First-principles data

With RPBE, we obtain for a P adatom on Al(110) (remark: not checked against measurements) an energy of adsorption from the free atom (negative for stable adsorption) of -4.201 eV.
Calculations on the reaction Ru(Me-amd)2(CO)2* → Ru(CH3NC(CH3)NCH2)(Me-amd)(CO)2* + H* on Ru(10-15) precovered with 10.6 B per nm² (1.69 nm² cell, Me-amd: N,N'-dimethylacetamidinate) with rev-vdW-DF2 (remark: this method missed its lab check on clean surfaces' barriers; the surface itself rearranges; a bond is so stretched that an adsorbate may be little more than its pieces; the barrier may be far too high, as the path may not begin at the reactant's lowest pose; the search may have missed a lower arrangement of the layer) yield a forward barrier E$_a$,fwd, referenced to the adsorbed reactant of 0.72 eV.
Calculations on tetragonal (P42/nmc) ZrO2 with Ge on 3.12% of the cation sites and Sn on 3.12% of the cation sites (stress-free, one quasi-random Zr30GeSnO64 cell) with r²SCAN+rVV10 yield a CN_eff(O) of 3.1 and an average bond length of O of 2.125 Å.
Calculations on an O atom (bonded to 4 In; 2.68 Å from the defect) at interstitial H (charge -1; as H on metal; nearest metals In at 1.8 Å, In at 2.1 Å, In at 2.3 Å, In at 2.8 Å and In at 3.5 Å) in amorphous In-Ga-O with In:Ga = 3:1 with HSE06 on r²SCAN geometries (remark: such values missed their lab check; a learned potential made the glass; usually not the lowest form at this charge) yield a nuclear quadrupole coupling constant C_Q of ¹⁷O of 0.64 MHz.
With r2SCAN meta-GGA, we obtain for a $\mathrm{Al_{Si}}$-$\mathrm{F_{i}}$ pair in α-quartz SiO$_2$ [P3$_2$21] (lowest-energy configuration for each charge state) (remark: the supercell may bias an open shell's anisotropy; not checked against measurements) a formation energy shift per percent of tensile biaxial (001) strain, q = -1, at E$_F$ = E$_V$ of -152 meV/%, a dE_f/dε for uniaxial stress ∥ [100] (ε > 0 in tension, q = -1, E$_F$ = E$_{VBM}$, min. over orientations) of -81 meV/% and a maximum strain derivative of the defect formation energy over orientations, uniaxial tension along [100], charge state -1, Fermi level at the VBM of -45 meV/%.
Calculations on [Co(C$_2$H$_4$NO$_2$)(OH)(H$_2$O)$_3$]⁺(aq) (octahedral, singlet, ligand bound by 1 amine N and 1 carboxyl O; ligand, in any protonation state: glycinate) with ωB97M-V/SMD//B3LYP-D4 with no outer waters yield a Co–O(carboxy) WBI of 0.43, a Wiberg bond index between Co and the amine N of the ligand of 0.49, a cobalt–hydroxo Wiberg bond order (WBO) of 0.58, a smallest Wiberg bond order among the Co–OH2 bonds of 0.23 and a max Wiberg BO for Co–aqua bonds of 0.27.
With DFT-LDA, we obtain for defective SrHfO$_3$ in the perovskite structure with 1 Sr vacancy and 1 Hf-site W per 8 f.u. (lowest-energy configuration found, zero stress, space group P1, pseudocubic axes with a ≤ b ≤ c) (remark: the same calculation in PBEsol on the r2SCAN+rVV10 structure missed its lab check) an ion-clamped dielectric constant in the a direction of 4.62, a high-frequency relative permittivity ε$_∞$ in the b direction of 4.61 and a high-frequency dielectric constant along c of 4.67.
With TASK, we obtain for an O vacancy near the interface of HfO2/SiO2 on Si(001) (model 2) (0.3 Å inside the amorphous HfO$_2$ layer from interface 3 (second SiO$_2$/HfO$_2$ boundary), 3 Hf neighbours bonded) (remark: one site in one model; one charge is only metastable; the defect moves or rebonds away from this site; not converged with the cell's size; a lower structure may be missing; the same calculation in HSE06 missed its lab check) a (+2/+1) charge transition level above the Si VBM of 3.15 eV.